{"compound": "monoclinic HfO2", "space_group": "P21/c", "system": "C on O's site next to Zr on Hf's site", "method": "r²SCAN", "remark": "C_O–Zr_Hf(+6) has rearranged away from the named sites; C_O–Zr_Hf(+6) may not be converged; the host may rearrange around C_O(+6); C_O(+6) may not be converged", "binding energy (positive if they attract) (C_O(+6) + Zr_Hf(0) → C_O–Zr_Hf(+6)) [eV]": 0.00}
{"compound": "monoclinic ZrO2", "system": "nearest-neighbor Y(Zr)–Al(Zr) pair", "method": "HSE06", "binding energy (positive if they attract) (Fermi level at mid-gap) [eV]": 0.09, "binding energy (positive if they attract) (Fermi level at the conduction band's bottom) [eV]": 0.09}